r²SCAN predicts that a neutral Pd antisite on the Hg site in L10 PdHg (calculated in a cell of 32 atoms) has a density of states within about 0.4 eV of the Fermi energy of 0.277 states/eV per atom.

PBEsol predicts that KNaTaNbO6 (Pmmm) has an average ε_∞ of 5.855 and a directionally averaged long-wavelength refractive index of 2.420.

r²SCAN gives the (010) surface of AuCuSn2 (Imm2) (10.5 Å film) a calculated energy band gap of 0.00 eV.

PBE gives Cd3ZnSe2Te2 (Cm) (remark: without LO-TO splitting) a highest-frequency Γ mode without LO–TO splitting of 191 cm⁻¹.

PBE+D3(BJ) predicts that an isolated sheet of 3R-MoS₂ (R3m) (3-layer) has an energy of cleavage of 0.55 J/m^2.

PBEsol predicts that the (112̄0) face of copper aluminum telluride (CuAlTe₂) (R3̄m) (4.0 Å slab) has a valence band maximum below the vacuum level of 5.22 eV.

PET-OMAD-S (machine-learned potential) predicts that the (100) surface of NbWO4 (Cmmm) (10.6 Å film) has a surface energy γ of 1.69 J/m^2.

LDA gives the (10-10) surface of Zr2CN (R-3m) (4.7 Å film) a work function of 4.44 eV.